First-principles data

InGa4AlN6 [R3, no. 146]
functional: r2SCAN+D4
effective mass of electrons: 0.19 mₑ